Computed values

Within r²SCAN, Zn11SiSb9As in P1, #1 is found to have a bulk modulus of 59 GPa. The (21-31) surface of Rb3Mo2N5 in R-3c was studied in r²SCAN (remark: perhaps lowered by a distortion), where its surface energy equals 0.65 J/m². delta′-NbN in P63/mmc (spin-orbit: if heavy) was studied in phonons alone in r²SCAN, at 300 K, where its phonon-limited resistivity at 300 K equals 17.89 μΩ cm and its mean free path of electrons at 300 K in r2SCAN, with any correction for spin-orbit coupling equals 15.5 nm. As measured, NbN (phase not stated) has a resistivity of 58 μΩ cm. Al4FeMnN6 in R3m, #160 was studied in r²SCAN, for the best-conducting or the mean polarisation (remark: above a zero of ε1 at 0.57 eV that is too damped to count), where its energy of the lowest plasmon for the best-conducting or the mean polarisation equals 21.60 eV. Within HSE06, Ru3MgB4 in P6_3/m, #176 is found to have a computed band gap of 0.00 eV. MoHf3 in Fm-3m, #225 was studied in r²SCAN, where its energy of formation equals 0.15 eV per atom. AuSiAs in R-3, #148 was studied in HSE06+D3, where its computed least direct gap equals 1.27 eV, its density equals 7.87 g/cm³ and its energy above competing phases equals 250 meV/atom. Within r²SCAN, Ir2LaB2 in Fddd, #70 is found to have a net moment of 0.00 μB per atom. Within r²SCAN, V4NbHf in F-43m, #216 (remark: the magnetic order is undecided) is found to have a net moment of 0.31 μB per atom. Within r²SCAN+rVV10, TaHfCu6Te7I in R3m, #160 is found to have a binding energy of a hydrogen-like acceptor of 83.1 meV, an orbital radius of a hydrogen-like acceptor of 10.1 Å and a static permittivity that screens a point charge of 8.6. ZnLa2GeC6 in P-6m2, #187 was studied in r²SCAN, where its net moment equals 0.00 μB per atom. Within HSE06, Al2SnTe in I-42d is found to have an energy of formation of -0.18 eV per atom.